Relaxed structures from a DFT study of Sb on Si's site near the interface of SiO2 on Si(001) (model 3)

They can include metastable forms and reference structures, such as a clean host or a free molecule. Learned potentials proposed many of the starting structures, and made any amorphous part.

A periodic cell (H12O138SbSi265, charge +1), relaxed in HSE06:
416
Lattice="10.8886 10.8886 0 -10.8886 10.8886 0 0.5359 0.1607 30.0152" pbc="T T T"
O 2.829 18.933 0.114
O 2.813 8.189 0.169
O -2.587 2.715 0.26
Si -6.768 8.995 0.378
O -2.606 13.609 0.4
Si 1.657 7.099 0.601
Si 3.937 9.309 0.634
Si -6.513 15.034 0.626
Si 4.419 14.982 0.62
Si 1.642 17.918 0.632
Si -1.727 9.073 0.739
Si 1.292 12.167 0.715
Si 1.205 1.439 0.751
Si -1.495 3.8 0.848
Si -3.41 7.336 0.8
Si 7.249 12.447 0.781
Si -3.411 18.296 0.785
Si -1.701 20.011 0.763
O -7.199 10.449 0.945
Si -1.428 14.705 0.89
Si -3.588 12.594 1.19
Si 2.807 5.428 1.871
Si 2.827 16.257 1.867
Si -2.572 5.509 2.015
Si -5.294 8.096 1.968
Si 0.096 8.201 1.985
Si 5.587 8.216 1.954
Si 2.828 10.915 1.978
Si -2.546 16.452 2.004
Si 0.121 19.108 1.988
Si 8.31 10.851 2.11
Si -8.166 11.159 2.072
Si 5.671 13.645 2.063
Si -0.038 2.681 2.236
Si -2.583 10.759 2.152
Si 0.069 13.504 2.189
Si -5.327 13.752 2.182
Si 1.463 4.116 3.345
Si 4.221 6.777 3.269
Si 4.223 12.27 3.336
Si 4.207 17.606 3.295
Si -3.928 4.154 3.42
Si -1.186 6.802 3.396
Si -4.115 9.541 3.426
Si -9.419 9.599 3.354
Si 1.453 9.572 3.353
Si 6.846 9.575 3.416
Si 1.499 14.962 3.353
Si -3.879 15.106 3.445
Si -1.149 17.708 3.409
Si -1.264 12.178 3.53
Si -6.72 12.353 3.472
Si 9.606 12.162 3.555
Si -8.029 8.164 4.64
Si -2.634 8.17 4.706
Si 2.848 8.16 4.65
Si 2.858 13.612 4.717
Si -2.604 19.075 4.707
Si -2.619 2.741 4.79
Si 2.804 2.818 4.79
Si 0.15 5.458 4.766
Si 5.542 5.502 4.754
Si 0.133 10.839 4.823
Si -10.745 10.862 4.831
Si -5.377 10.943 4.797
Si 5.531 10.934 4.773
Si -2.602 13.638 4.786
Si 0.173 16.326 4.752
Si 5.546 16.339 4.756
Si -1.22 4.084 6.111
Si 4.202 4.142 6.127
Si -3.975 6.82 6.097
Si 1.515 6.831 6.084
Si -6.724 9.52 6.083
Si -1.279 9.501 6.118
Si 4.173 9.525 6.067
Si -9.41 12.278 6.129
Si -3.981 12.288 6.128
Si 1.49 12.262 6.099
Si 6.899 12.283 6.132
Si -1.2 14.975 6.112
Si 4.2 14.972 6.103
Si -3.953 17.732 6.097
Si 1.525 17.714 6.071
Si -1.256 20.399 6.126
Si -2.6 5.447 7.441
Si 0.118 8.155 7.444
Si 5.553 8.198 7.448
Si 2.829 10.882 7.446
Si -2.593 16.337 7.435
Si 0.13 19.038 7.441
Si 0.118 2.73 7.492
Si 2.852 5.493 7.487
Si -5.336 8.191 7.451
Si -8.06 10.893 7.455
Si -2.609 10.907 7.466
Si 8.281 10.907 7.465
Si -5.335 13.649 7.469
Si 0.136 13.607 7.477
Si 5.552 13.633 7.479
Si 2.858 16.353 7.458
Si 1.497 4.093 8.818
Si -1.23 6.79 8.797
Si 4.218 6.843 8.843
Si 1.461 9.529 8.804
Si -3.985 9.556 8.815
Si 6.907 9.557 8.815
Si -6.696 12.268 8.789
Si -1.242 12.257 8.836
Si 4.186 12.26 8.791
Si 9.637 12.257 8.844
Si -3.948 14.991 8.814
Si 1.5 14.977 8.811
Si 6.936 14.986 8.818
Si -1.223 17.679 8.794
Si 4.214 17.713 8.83
Si 1.464 20.417 8.804
Si -2.608 8.157 10.121
Si 8.283 8.155 10.118
Si 0.128 5.434 10.164
Si 2.828 8.198 10.186
Si -5.35 10.939 10.159
Si 0.121 10.881 10.179
Si 5.537 10.934 10.161
Si 11.008 10.88 10.179
Si -8.024 13.622 10.172
Si -2.608 13.627 10.194
Si 2.863 13.619 10.171
Si 8.277 13.627 10.202
Si 0.13 16.319 10.158
Si 5.59 16.348 10.177
Si -5.297 16.351 10.176
Si 2.831 19.079 10.176
Si -1.222 4.094 11.544
Si -3.933 6.818 11.528
Si 1.494 6.777 11.52
Si 6.959 6.817 11.527
Si -1.271 9.499 11.488
Si 9.618 9.497 11.489
Si -6.709 9.593 11.516
Si 4.18 9.595 11.523
Si -9.379 12.244 11.51
Si 1.508 12.245 11.512
Si -4.019 12.294 11.544
Si 6.867 12.291 11.547
Si -6.647 14.98 11.53
Si -1.222 14.982 11.54
Si 4.239 14.978 11.53
Si 1.493 17.666 11.514
Si 0.161 2.708 12.85
Si 0.064 8.094 12.828
Si -5.321 8.225 12.803
Si 5.569 8.22 12.804
Si -2.681 10.846 12.8
Si 8.209 10.844 12.802
Si 0.159 13.598 12.848
Si 0.066 18.981 12.827
Si 2.903 5.449 12.886
Si -2.576 5.457 12.914
Si -8.046 10.928 12.94
Si 2.841 10.929 12.942
Si -2.575 16.344 12.913
Si 2.9 16.34 12.881
Si -5.334 13.668 12.984
Si 5.554 13.667 12.983
Si 1.429 9.44 14.119
Si -1.294 12.202 14.054
Si 9.595 12.202 14.057
Si 1.429 20.33 14.119
Si 1.555 4.05 14.212
Si 4.275 6.888 14.192
Si -4.011 9.528 14.236
Si 6.879 9.521 14.236
Si 1.552 14.942 14.207
Si 4.27 17.781 14.186
Si -1.235 6.794 14.317
Si -3.925 15.05 14.333
Si 6.961 15.049 14.331
Si -1.231 17.678 14.316
Si -6.698 12.3 14.369
Si 4.193 12.298 14.366
Si -0.008 10.758 15.375
Si 10.879 10.755 15.378
Si 2.814 8.175 15.507
Si -2.51 13.563 15.512
Si 8.374 13.562 15.514
Si 2.814 19.067 15.508
Si 0.209 5.388 15.565
Si -5.132 5.767 15.631
Si 5.759 5.761 15.641
Si -2.641 8.197 15.624
Si 8.249 8.188 15.623
Si 0.211 16.275 15.57
Si 3.033 2.973 15.747
Si -5.312 10.904 15.657
Si 5.575 10.896 15.654
Si 3.038 13.866 15.73
O 1.055 0.881 16.099
O 1.062 11.781 16.075
Si -0.781 3.647 16.755
Si -0.778 14.531 16.762
Si 4.207 15.523 16.839
Si 4.207 4.632 16.854
Si 1.782 6.561 16.863
Si -6.883 9.634 16.874
Si 4.005 9.627 16.874
Si -1.498 9.761 16.884
Si 9.391 9.752 16.883
Si -3.63 12.044 16.899
Si 7.257 12.033 16.896
Si 1.784 17.452 16.865
Si 0.815 2.013 17.232
O 2.329 2.609 17.236
Si -3.988 7.131 17.231
Si 6.912 7.125 17.24
Si 0.832 12.902 17.221
O 2.342 13.503 17.221
O 3.002 5.61 17.4
O -2.549 10.915 17.405
O 8.34 10.906 17.403
O 3.004 16.498 17.396
H -7.794 10.568 17.589
H 3.096 10.56 17.593
H -1.181 4.038 18.117
O -5.887 14.9 18.129
H -1.191 14.918 18.122
O 4.998 14.886 18.107
O 1.055 7.212 18.162
O -0.912 8.991 18.205
O -4.155 12.893 18.188
O 6.724 12.872 18.187
O 1.062 18.099 18.169
O -0.908 19.874 18.205
Si -5.517 8.535 18.373
Si 5.383 8.532 18.365
O 0.354 12.114 18.545
O 0.301 1.247 18.557
O -3.348 4.432 18.84
Si 6.29 14.28 18.848
O -1.342 6.434 18.909
Si -0.286 7.673 18.92
Si -4.594 14.291 18.867
O -3.348 15.338 18.887
O -1.334 17.319 18.92
Si -0.28 18.56 18.926
Si -2.912 5.993 19.074
Si -2.904 16.897 19.111
O -4.899 9.804 19.231
O 5.99 9.811 19.218
O -6.134 7.515 19.508
O 4.792 7.505 19.509
Si 0.023 1.228 20.143
Si 0.056 12.102 20.125
O 0.148 8.113 20.412
O -1.54 12.014 20.44
O -5.058 13.995 20.368
O 5.823 14.002 20.352
O 0.148 19 20.42
O 9.323 12.054 20.503
O 0.664 2.576 20.723
O -3.185 6.259 20.661
Si -5.211 10.369 20.722
Si 5.646 10.391 20.696
O 0.726 10.749 20.729
O -10.202 10.752 20.725
O 4.658 11.664 20.719
O 0.659 13.465 20.714
O -3.151 17.186 20.703
O -6.191 11.647 20.777
O -7.63 13.791 21.039
O 3.247 13.831 21.009
Si -6.319 7.643 21.117
Si 4.587 7.652 21.113
Si -6.155 13.198 21.236
Si 4.71 13.208 21.204
Si 0.075 9.41 21.372
O -3.814 10.842 21.353
O 7.028 10.876 21.35
O 1.591 15.835 21.434
Si 0.031 20.305 21.366
O 1.619 4.917 21.462
O 3.079 7.196 21.456
O -5.94 9.166 21.535
O 4.908 9.194 21.51
O 3.047 18.132 21.475
Si 1.795 3.296 21.608
O 9.338 9.682 21.604
Si -2.259 11.116 21.589
Si 8.586 11.112 21.608
Si 1.784 14.216 21.585
O -1.495 9.695 21.66
O -5.362 6.641 21.936
O 5.561 6.7 21.969
Si -3.879 6.038 22.108
Si -3.846 16.992 22.157
Si 2.405 6.025 22.336
Si 2.339 16.956 22.328
O -3.927 4.489 22.587
O -3.898 15.441 22.633
O 5.209 13.358 22.738
O 0.841 9.114 22.754
O -5.641 13.389 22.761
O 0.759 20.042 22.774
O -2.086 11.891 22.988
O 1.548 2.769 23.11
O 3.55 5.195 23.123
O 8.748 11.794 23.054
O 1.553 13.699 23.095
O 3.483 16.142 23.128
O -3.13 6.857 23.28
O -3.12 17.836 23.335
O 1.365 17.596 23.439
O 1.493 6.683 23.482
Si 6.196 14.336 23.57
Si -4.655 14.369 23.591
H 1.996 3.188 23.848
H 1.999 14.141 23.82
Si 0.717 8.019 23.929
Si 0.677 18.958 23.961
O -0.801 7.59 24.133
O -0.841 18.614 24.31
Si -2.746 12.088 24.435
O -3.632 13.438 24.421
O 7.211 13.414 24.42
Si 8.105 12.071 24.496
Si -2.245 7.117 24.597
O 5.337 15.192 24.643
Si 3.968 5.081 24.668
O -5.513 15.194 24.69
Si 3.96 16.021 24.652
Si -2.292 18.09 24.697
O -3.645 10.771 24.786
O 7.203 10.789 24.952
O 4.105 6.541 25.33
O 1.291 8.627 25.296
O 4.176 17.48 25.298
O 1.378 19.542 25.275
O 2.787 4.198 25.353
O 2.763 15.164 25.351
O -2.133 5.756 25.483
O -2.851 8.312 25.497
O -1.527 12.307 25.481
O 9.344 12.323 25.503
O -2.181 16.683 25.511
O 7.944 8.338 25.659
O 5.438 8.826 25.753
O -5.337 8.855 25.805
Si -3.856 9.53 25.815
Si 6.892 9.537 25.935
H -8.008 10.604 25.851
H 2.809 10.576 25.859
O 0.799 2.667 26.167
O 0.779 13.588 26.165
Si 4.547 7.643 26.426
Si -6.263 7.668 26.427
Si -8.693 9.442 26.422
Si 2.122 9.414 26.43
Si -0.7 2.214 26.624
Si 2.076 3.533 26.64
Si -0.716 13.115 26.607
Si 2.059 14.464 26.619
O -1.496 3.585 26.984
Si -1.884 5.161 26.964
O -7.595 8.382 27.01
O 3.224 8.361 27.028
O -1.546 14.469 26.964
Si -1.927 16.052 26.974
O -3.5 10.174 27.263
O 3.151 13.504 27.315
O 6.942 10.151 27.444
O -7.727 13.466 27.363
O 5.354 15.002 27.421
O -5.461 6.795 27.543
O -5.587 15.031 27.453
O 5.394 6.826 27.556
O 1.095 9.942 27.577
O 1.639 15.633 27.641
O 1.177 20.851 27.578
O 1.657 4.716 27.65
O -0.662 6.001 27.655
O -0.703 16.879 27.67
O -0.51 1.161 27.847
O -3.241 5.355 27.819
O -5.43 12.328 27.798
O 5.384 12.305 27.752
O -3.28 16.236 27.837
O -0.55 12.07 27.852
Si -6.279 13.681 28.042
Si 4.597 13.689 28.005
Si -4.861 16.331 28.109
Si 6.065 16.304 28.095
Si 6.164 11.094 28.502
Si 0.588 5.504 28.562
Si 0.132 10.774 28.564
Si 11.096 10.785 28.574
Si 0.552 16.375 28.561
Sb -4.305 11.052 28.745
O -5.509 9.549 28.984
O -0.997 9.776 29.198
O 10.009 9.759 29.217
O 1.386 6.709 29.293
O 5.105 10.176 29.317
H -3.172 7.264 29.386
O 1.313 17.554 29.351
H -3.152 18.175 29.374
O 7.213 11.794 29.505
O -0.014 4.483 29.65
O -6.444 13.989 29.632
O 4.415 13.996 29.588
O -0.049 15.291 29.594
O -5.113 16.246 29.721
O 5.799 16.214 29.704
H 2.303 2.586 29.838
H 2.372 13.271 29.751
O 0.934 11.249 29.881
O -9.863 11.328 29.857

A periodic cell (H12O138SbSi265, net moment 1 μB), relaxed in HSE06:
416
Lattice="10.8886 10.8886 0 -10.8886 10.8886 0 0.5359 0.1607 30.0152" pbc="T T T"
O 2.784 18.932 0.144
O 2.805 8.205 0.177
O -2.588 2.723 0.268
Si -6.8 8.982 0.348
O -2.592 13.71 0.358
Si 1.645 7.115 0.614
Si 3.929 9.321 0.646
Si 4.422 14.993 0.608
Si 1.609 17.909 0.643
Si 1.209 1.439 0.745
Si 1.286 12.191 0.727
Si -6.5 15.031 0.669
Si -3.403 7.362 0.801
Si -1.76 9.138 0.763
Si 7.247 12.455 0.789
Si -3.416 18.299 0.807
Si -1.709 20.011 0.776
Si -1.497 3.81 0.857
O -7.197 10.443 0.929
Si -3.699 12.634 0.932
Si -1.428 14.733 0.905
Si 2.807 5.448 1.878
Si -5.301 8.117 1.946
Si 2.819 16.255 1.864
Si -2.572 5.527 2.015
Si 0.074 8.232 1.98
Si 5.58 8.227 1.966
Si 2.819 10.929 1.986
Si -2.542 16.472 2.037
Si 0.11 19.114 2.008
Si -2.654 10.881 2.088
Si 8.31 10.86 2.116
Si -8.142 11.174 2.059
Si 5.669 13.66 2.064
Si -0.029 2.69 2.234
Si 0.051 13.512 2.204
Si -5.268 13.781 2.2
Si 1.465 4.132 3.348
Si 4.215 6.792 3.286
Si -9.409 9.617 3.345
Si 4.218 12.284 3.339
Si 4.206 17.62 3.278
Si -3.927 4.169 3.418
Si -1.186 6.82 3.397
Si -4.107 9.581 3.383
Si 1.441 9.585 3.359
Si 6.843 9.587 3.424
Si 1.494 14.963 3.355
Si -1.155 17.728 3.435
Si -1.294 12.172 3.516
Si -6.697 12.386 3.452
Si -3.895 15.143 3.474
Si 9.61 12.175 3.555
Si -8.028 8.176 4.633
Si -5.347 5.467 4.749
Si -2.645 8.199 4.683
Si 2.841 8.179 4.654
Si 2.855 13.624 4.723
Si -2.609 19.095 4.726
Si -2.619 2.754 4.788
Si 2.813 2.826 4.779
Si 0.147 5.472 4.764
Si 5.548 5.537 4.777
Si -10.738 10.875 4.828
Si 0.117 10.865 4.816
Si 5.529 10.948 4.777
Si -5.376 10.956 4.779
Si -2.604 13.654 4.778
Si 0.174 16.334 4.758
Si 1.483 1.406 6.124
Si -1.221 4.098 6.11
Si 4.202 4.157 6.124
Si -3.975 6.841 6.082
Si 1.512 6.843 6.085
Si 6.928 6.873 6.121
Si -6.72 9.536 6.071
Si -1.283 9.514 6.108
Si 4.169 9.541 6.072
Si -3.983 12.301 6.118
Si 1.484 12.27 6.1
Si 6.9 12.297 6.132
Si -1.206 14.982 6.112
Si 4.2 14.987 6.1
Si 1.527 17.726 6.069
Si -1.252 20.419 6.13
Si -2.605 5.463 7.433
Si -5.338 8.203 7.443
Si 0.11 8.168 7.439
Si -8.059 10.903 7.448
Si 2.825 10.897 7.449
Si -2.594 16.351 7.436
Si 0.131 19.05 7.44
Si 0.118 2.742 7.488
Si 2.85 5.503 7.485
Si 5.549 8.224 7.464
Si -2.614 10.919 7.458
Si 8.282 10.924 7.468
Si 0.134 13.62 7.477
Si 5.551 13.647 7.478
Si -5.336 13.658 7.463
Si 2.858 16.366 7.457
Si 1.496 4.104 8.816
Si -1.233 6.801 8.793
Si 4.214 6.854 8.844
Si 1.457 9.538 8.8
Si -3.986 9.566 8.809
Si 6.907 9.577 8.823
Si -6.697 12.279 8.784
Si -1.246 12.265 8.831
Si 4.186 12.272 8.792
Si 9.639 12.271 8.845
Si -3.95 15 8.81
Si 1.5 14.988 8.809
Si 6.936 15 8.815
Si -1.224 17.69 8.794
Si 4.215 17.725 8.826
Si 1.466 20.429 8.8
Si -2.611 8.166 10.117
Si 8.283 8.166 10.119
Si 2.863 2.741 10.169
Si 0.125 5.443 10.161
Si 5.59 5.469 10.173
Si 2.824 8.207 10.184
Si -5.352 10.947 10.154
Si 0.117 10.889 10.175
Si 11.009 10.889 10.177
Si 5.537 10.951 10.165
Si -2.611 13.635 10.19
Si 2.862 13.63 10.171
Si 8.276 13.639 10.2
Si 0.129 16.329 10.157
Si 5.588 16.359 10.175
Si 2.831 19.089 10.173
Si 1.509 1.363 11.509
Si -1.222 4.103 11.543
Si 4.241 4.098 11.528
Si -3.934 6.826 11.525
Si 1.492 6.784 11.518
Si 6.958 6.823 11.524
Si -1.272 9.506 11.485
Si 9.619 9.506 11.489
Si -6.709 9.602 11.513
Si 4.178 9.603 11.52
Si -4.021 12.3 11.54
Si 1.507 12.252 11.508
Si 6.869 12.303 11.549
Si -1.223 14.988 11.535
Si 4.239 14.987 11.529
Si 1.493 17.675 11.511
Si 0.16 2.715 12.848
Si 0.062 8.099 12.825
Si -5.322 8.232 12.8
Si 5.567 8.226 12.8
Si -2.683 10.852 12.797
Si 8.21 10.851 12.803
Si 0.155 13.602 12.844
Si 0.066 18.988 12.827
Si -2.578 5.463 12.913
Si 2.901 5.455 12.883
Si -8.047 10.935 12.938
Si 2.838 10.935 12.938
Si -2.576 16.349 12.91
Si 2.898 16.347 12.878
Si -5.336 13.672 12.982
Si 5.554 13.675 12.982
Si 1.428 9.444 14.116
Si -1.296 12.206 14.052
Si 9.597 12.208 14.06
Si 1.43 20.336 14.118
Si 1.555 4.054 14.21
Si 4.274 6.893 14.189
Si -4.013 9.533 14.233
Si 6.878 9.523 14.232
Si 1.55 14.945 14.201
Si 4.268 17.787 14.183
Si -1.235 6.798 14.314
Si -3.925 15.052 14.33
Si 6.962 15.054 14.331
Si -1.232 17.681 14.313
Si -6.698 12.304 14.369
Si 4.193 12.301 14.362
Si -0.008 10.761 15.371
Si 10.879 10.756 15.38
Si 2.812 8.179 15.505
Si -2.512 13.566 15.512
Si 8.372 13.566 15.516
Si 2.814 19.072 15.507
Si 0.208 5.391 15.563
Si -5.134 5.771 15.626
Si 5.758 5.762 15.637
Si -2.64 8.202 15.619
Si 8.246 8.187 15.621
Si 5.573 10.896 15.65
Si 0.209 16.275 15.567
Si 3.031 2.976 15.746
Si -5.313 10.905 15.658
Si 3.037 13.869 15.72
O 1.054 0.872 16.116
O 1.066 11.784 16.067
Si -0.78 3.648 16.755
Si 4.206 4.633 16.85
Si -0.777 14.53 16.762
Si 4.205 15.525 16.831
Si 1.781 6.564 16.859
Si -6.881 9.633 16.878
Si 4.006 9.626 16.875
Si 9.388 9.748 16.879
Si -1.498 9.763 16.882
Si -3.631 12.045 16.898
Si 7.255 12.029 16.891
Si 1.783 17.452 16.858
Si 0.815 2.014 17.238
O 2.328 2.612 17.236
Si -3.987 7.131 17.222
Si 6.912 7.119 17.239
Si 0.837 12.901 17.216
O 2.344 13.506 17.215
O 3.001 5.613 17.398
O -2.548 10.917 17.404
O 8.34 10.904 17.4
O 3.003 16.5 17.392
H -7.791 10.565 17.597
H 3.1 10.557 17.599
H -1.17 4.04 18.12
O -5.889 14.901 18.126
H -1.187 14.916 18.124
O 4.992 14.88 18.098
O 1.054 7.213 18.159
O -0.914 8.99 18.203
O -4.159 12.89 18.188
O 6.713 12.858 18.184
O 1.06 18.096 18.163
O -0.91 19.87 18.202
Si -5.513 8.53 18.371
Si 5.384 8.522 18.363
O 0.371 12.105 18.539
O 0.304 1.262 18.571
O -3.351 4.417 18.814
Si 6.283 14.271 18.837
O -1.344 6.429 18.898
Si -0.289 7.67 18.916
Si -4.599 14.288 18.867
O -3.351 15.332 18.89
O -1.335 17.313 18.916
Si -0.282 18.554 18.92
Si -2.913 5.979 19.053
Si -2.905 16.891 19.113
O -4.894 9.797 19.231
O 5.998 9.795 19.219
O -6.124 7.505 19.506
O 4.792 7.495 19.507
Si 0.064 12.089 20.117
Si 0.019 1.223 20.155
O 5.814 13.997 20.342
O 0.143 8.104 20.409
O -1.533 11.995 20.419
O -5.069 13.992 20.366
O 0.149 18.99 20.414
O 9.318 12.045 20.508
O -3.193 6.227 20.639
Si -5.202 10.359 20.725
Si 5.645 10.379 20.693
O -10.208 10.741 20.726
O 0.734 10.737 20.726
O 4.656 11.652 20.7
O 0.659 13.455 20.71
O -3.144 17.176 20.707
O 0.656 2.563 20.757
O -6.183 11.636 20.781
O 3.244 13.817 21.01
Si -6.307 7.629 21.116
Si 4.591 7.639 21.112
O -7.636 13.768 21.05
Si -6.155 13.188 21.242
Si 4.708 13.193 21.195
O -3.803 10.833 21.35
Si 0.082 9.4 21.375
O 7.022 10.87 21.354
O 1.588 15.826 21.43
Si 0.025 20.291 21.364
O 1.623 4.901 21.484
O 3.088 7.171 21.459
O -5.928 9.153 21.535
O 4.904 9.183 21.506
O 3.059 18.116 21.471
Si 1.797 3.28 21.634
O 9.329 9.665 21.591
Si -2.248 11.113 21.583
Si 8.582 11.098 21.61
Si 1.781 14.206 21.585
O -1.485 9.691 21.668
O -5.35 6.627 21.934
O 5.568 6.691 21.967
Si -3.873 6.004 22.091
Si -3.84 16.982 22.163
Si 2.346 16.943 22.325
Si 2.419 6.006 22.352
O 6.953 15.344 22.57
O -3.894 15.429 22.634
O 0.855 9.098 22.75
O 5.216 13.322 22.728
O -5.638 13.382 22.763
O 0.749 20.028 22.771
O -2.066 11.91 22.965
O 1.558 2.754 23.137
O 3.56 5.171 23.139
O 8.755 11.765 23.059
O 1.544 13.689 23.093
O 3.486 16.112 23.112
O -3.088 6.804 23.245
O -3.118 17.827 23.341
O 1.384 17.592 23.439
O 1.516 6.676 23.497
Si 6.197 14.305 23.563
Si -4.646 14.355 23.597
H 1.977 14.132 23.826
H 2.004 3.171 23.878
Si 0.732 8.011 23.935
Si 0.681 18.946 23.963
O -0.784 7.572 24.126
O -0.833 18.582 24.308
Si -2.736 12.069 24.417
O -3.625 13.417 24.416
O 7.221 13.393 24.413
Si 8.121 12.054 24.505
Si -2.228 7.08 24.574
O 5.33 15.155 24.632
Si 3.955 15.989 24.641
Si 3.98 5.06 24.686
O -3.632 10.735 24.704
O -5.496 15.18 24.701
Si -2.287 18.072 24.707
O 7.218 10.777 24.972
O 4.115 6.527 25.332
O 1.299 8.627 25.298
O 2.752 15.141 25.337
O 4.168 17.447 25.279
O 1.372 19.551 25.271
O 2.809 4.172 25.379
O -2.872 8.271 25.438
O -2.109 5.726 25.469
O -1.523 12.285 25.469
O 9.371 12.318 25.494
O -2.187 16.665 25.515
O 7.963 8.33 25.665
O -5.357 8.824 25.719
Si -3.872 9.497 25.741
O 5.455 8.801 25.773
H -8.002 10.593 25.869
H 2.838 10.556 25.862
Si 6.905 9.522 25.955
O 0.838 2.636 26.199
O 0.777 13.576 26.168
Si -6.259 7.648 26.394
Si 4.558 7.617 26.441
Si -8.688 9.426 26.43
Si 2.138 9.403 26.439
Si -0.673 2.195 26.631
Si -0.72 13.097 26.604
Si 2.058 14.453 26.622
Si 2.121 3.496 26.679
O -1.472 3.566 26.982
Si -1.857 5.143 26.957
O -7.595 8.346 26.985
O 3.233 8.34 27.032
O -1.551 14.451 26.954
Si -1.925 16.034 26.981
O -3.524 10.134 27.173
O 3.163 13.499 27.308
O -7.672 13.43 27.383
O 5.375 14.99 27.408
O -5.432 6.781 27.496
O 6.95 10.141 27.461
O -5.54 14.978 27.49
O -0.625 5.98 27.631
O 5.393 6.785 27.564
O 1.116 9.942 27.579
O 1.65 15.626 27.642
O 1.184 20.827 27.591
O 1.691 4.681 27.685
O 5.393 12.297 27.746
O -0.691 16.858 27.659
O -3.217 5.341 27.808
O 10.38 12.021 27.847
O -0.548 12.052 27.842
O -5.374 12.285 27.915
O -3.265 16.239 27.854
Si 4.609 13.685 27.997
Si -6.232 13.632 28.105
Si -4.848 16.298 28.137
Si 6.085 16.298 28.076
Si 6.168 11.092 28.512
Si 0.611 5.492 28.567
Si 0.145 10.769 28.568
Si 11.101 10.764 28.585
Si 0.565 16.378 28.563
Sb -4.265 10.892 28.77
O -5.625 9.479 28.911
O 10.009 9.744 29.226
O -0.971 9.766 29.201
O 1.397 6.704 29.297
O 5.104 10.181 29.325
O 1.315 17.58 29.328
H -3.152 7.266 29.386
H -3.152 18.177 29.395
O 7.213 11.8 29.511
O 4.431 13.997 29.578
O -0.005 15.328 29.634
O -0.022 4.487 29.651
O -6.469 14.003 29.672
O -5.104 16.241 29.745
O 5.801 16.219 29.682
H 2.276 2.581 29.81
H 2.381 13.304 29.782
O -9.868 11.316 29.869
O 0.956 11.271 29.867
